formula & space group & theory & remark & result \\
\hline
monoclinic Ba1 In2 O10 Si3 & P2$_1$/m, monoclinic & hybrid DFT (HSE06) & - & electronic permittivity 3.08; refractive index 1.75; birefringence 0.012; reflectance below the gap 0.075; electronic polarisability 20.0 Å³ per formula unit \\
Sb2Si3O9 & P63/m & hybrid DFT (HSE06) & - & electronic permittivity 3.15; refractive index 1.78; birefringence 0.068; reflectance below the gap 0.078; electronic polarisability 18.7 Å³ per formula unit \\
monoclinic S1 Se3 Sn2 & Pm, monoclinic & r²SCAN and r²SCAN+rVV10 & - & electronic permittivity 8.53; ionic permittivity 7.18; refractive index 2.92; birefringence 0.444; reflectance below the gap 0.240; electronic polarisability 26.2 Å³ per formula unit \\
triclinic Ca1 Cu6 La4 S10 & P-1, triclinic & hybrid DFT (HSE06) & - & electronic permittivity 7.10; refractive index 2.66; birefringence 0.089; reflectance below the gap 0.206; electronic polarisability 66.8 Å³ per formula unit \\
monoclinic Ba3 Cu2 O10 Pt1 Y2 & C2/m, monoclinic & r²SCAN and HSE06 & - & electronic permittivity 4.33; ionic permittivity 10.5; refractive index 2.08; birefringence 0.154; reflectance below the gap 0.123; electronic polarisability 32.5 Å³ per formula unit \\
orthorhombic O4 Sb1 Sn1 & Cmmm, orthorhombic & hybrid DFT (HSE06) & - & electronic permittivity 5.47; refractive index 2.34; birefringence 0.327; reflectance below the gap 0.161; electronic polarisability 10.9 Å³ per formula unit \\
orthorhombic Mn1 O9 P3 Tl1 & Pnma, orthorhombic & r²SCAN+U and HSE06 & has imaginary modes & electronic permittivity 2.57; refractive index 1.60; birefringence 0.028; reflectance below the gap 0.054; electronic polarisability 17.5 Å³ per formula unit; highest polar longitudinal frequency 1349 cm-1 \\
PbSb2O6-type SrSb$_2$O$_6$ & P-31m, trigonal & DFT (r2SCAN) & - & electronic permittivity 3.24; ionic permittivity 5.46; refractive index 1.80; birefringence 0.168; reflectance below the gap 0.082; electronic polarisability 13.3 Å³ per formula unit \\